{"formula": "W₃MoS₅Te₃", "sg": "Cm", "xc": "HSE06+D3(BJ)", "calculated largest spacing between adjacent energy levels near the Fermi level [eV]": 1.115, "calculated gap between the highest occupied and lowest unoccupied levels [eV]": 1.115}
{"formula": "Y-Rh-Au compound Y₄Rh₃Au", "sg": "P4/mmm", "case": "Lu replacing Y (LuY) (13-fold site), 1 in 16", "xc": "SevenNet-l3i5 (machine-learned potential)", "ΔE_sub [eV]": -0.24}
{"formula": "Sn₄Ge₄TeSSe₆", "sg": "Pm", "xc": "HSE06", "volume [A^3/atom]": 25.9}
{"formula": "Sr-Ni-Cu compound SrNi₄Cu₈", "sg": "I4/mmm", "xc": "r²SCAN+rVV10", "ΔHf [eV/atom]": 0.02}
{"formula": "La₄MnOSe₆", "sg": "P6₃mc", "case": "Hf replacing La (HfLa) (site 1 of 2), 1 in 8", "xc": "PBEsol", "net spin magnetization integrated over the cell [μB]": 9.003, "highest spin magnetic moment among all atomic sites [μB]": 4.002}
{"formula": "indium bismuth selenide In₂BiSe", "sg": "Fddd", "xc": "PBEsol", "calculated energy gap [eV]": 0.00}
{"formula": "gallium aluminum arsenide Ga₄AlAs₅", "sg": "I-4m2", "case": "neutral As vacancy defect (VAs) (site 1 of 3), 50-atom cell", "xc": "r²SCAN+D3(BJ)", "net spin magnetization integrated over the cell [μB]": 1, "highest spin magnetic moment among all atomic sites [μB]": 0.132}
{"formula": "Rh-Sn compound RhSn₄", "sg": "I4₁/acd", "case": "(0 0 1) face, 11.6 Å film", "xc": "HISS", "calculated energy gap [eV]": 0.00}
{"formula": "Sr4Pd2Au", "sg": "R-3m", "xc": "MS-PBEl", "near-Fermi-level density of states (DOS, window half-width ≈ 0.4 eV) [states/eV per atom]": 0.550}
{"formula": "PdPt11Te6", "sg": "P1", "case": "far pair", "xc": "HSE12s", "near-Fermi-level density of states (DOS, window half-width ≈ 0.4 eV) [states/eV per atom]": 0.366}
{"formula": "Ru-Ir compound Ru₄Ir₅", "sg": "I4/mmm", "case": "(1 1 0) face, 11.4 Å film", "xc": "PBEsol", "work function Φ [eV]": 5.36}
{"formula": "hafnium zirconium selenide Hf₂ZrSe₆", "sg": "C2/m", "xc": "r²SCAN+D3(BJ)", "lattice parameter a [Å]": 13.98, "b [Å]": 3.760, "c-axis lattice parameter [Å]": 8.982, "crystal density [g/cc]": 6.742, "mean nearest-neighbour distance [Å]": 2.664, "∠(a, c) of the conventional cell [deg]": 105.8}